| Crystal | Space group | Case | Theory | Result |
|---|---|---|---|---|
| rhombohedral ordered CdTe<sub>0.5</sub>Se<sub>0.25</sub>S<sub>0.25</sub> | R3m, no. 160 | - | r2SCAN+rVV10 | energy of formation -0.60 eV per atom |
| hexagonal V<sub>2</sub>SiC | P6<sub>3</sub>/mmc, no. 194 | - | r2SCAN | energy of the cheapest swap of two unlike atoms 3.42 eV |
| cubic Laves phase LaIr<sub>2</sub> | - | elements: metals | r2SCAN | energy of the cheapest swap of two unlike atoms 4.65 eV |
| tetragonal K<sub>4</sub>Zn<sub>3</sub>H<sub>2</sub>F<sub>8</sub> | I4/mmm, no. 139 | - | r2SCAN | density 3.48 g/cm³; energy above competing phases 70 meV/atom; cohesive energy 3.45 eV/atom |